DFT results

| compound | space group | case | method | remark | result |
|---|---|---|---|---|---|
| cubic Laves phase Au₂Bi | - | - | r2SCAN+rVV10 | - | magnetic moment 0.00 μB per atom |
| Mg₂Ni₅B₂ | R-3m, No. 166 | (10-11) surface, non-spin-polarized | DFT-r2SCAN | - | surface energy per unit area 1.92 J/m2 |
| Ru2VGe | Fm-3m | - | DFT-r2SCAN | - | formation energy from the elements -0.42 eV/atom |
| CuZnS2 | P-4m2 | - | DFT-r2SCAN | - | formation energy from the elements -0.60 eV/atom |
| Sc₂SiI₂ | R-3m, No. 166 | - | DFT-HSE06 | - | calculated minimum direct band gap 1.05 eV |
| WSe₂ doped to 10^19.7 cm⁻³ with arsenic, grown at 1100 °C in 10^−3.5 bar of hydrogen with the anion chemical potential a fraction 0.15 of the way from the anion-poor to the anion-rich limit, and subsequently annealed at 425 °C | - | - | HSE06 defect energies with mass action | an upper limit | log10(compensating charge concentration [cm^-3]) 12 |
| TcCoAl4 | P6222 | - | DFT-r2SCAN | - | theoretical density 5.44 g cm⁻³; cohesive energy per atom 4.67 eV/atom |
| GdCoGa5 | P4/mmm | - | DFT-r2SCAN | - | magnetic moment 0.00 μB per atom |